Task: estimate the r2SCAN+SOC result for the (001) facet of monoclinic BiFeSc₄ (C2/c) (7.7 Å thick layer).
Answer: DOS within ~0.2 eV of EF 0.958 states/eV per atom

Q: What does optB88-vdW give for a neutral vacant Al site (site 3 of 3) in monoclinic Al₃Ga₃As₂Sb₄ (Pm) (cell size N_atoms = 24)?
A: The computed E_LUMO − E_HOMO is 0.000 eV.

Q: What does r2SCAN+rVV10 give for Cu2CoBr4 (I-42m)?
A: The V/N is 24.2 A^3/atom.

Q: What does DFT-LDA give for the (110) surface of MnFe2CoNi2 (P4/mmm) (5.2 Å film)?
A: The DOS within ~0.2 eV of EF is 1.163 states/eV per atom, the spin polarisation near the Fermi level is -34.97 % and the maximum atom-resolved spin moment is 3.983 Bohr magnetons.